First-principles data

r²SCAN gives PtPHS [Pc] a density of 6.26 g/cm³, an energy above competing phases of 19 meV/atom and a cohesive energy of 4.07 eV/atom. r²SCAN predicts that MnCoSi4 [No. 142] has a density of 5.06 g/cm³, an energy above competing phases of 21 meV/atom and a cohesive energy of 4.74 eV/atom. G₀W₀@r2SCAN gives C8H10BN [No. 4] a calculated excess of the least direct gap over the band gap by G0W0, before the exciton of 0.00 eV. r²SCAN gives ZrNb3O [No. 129] an energy of formation of -1.1 eV/atom.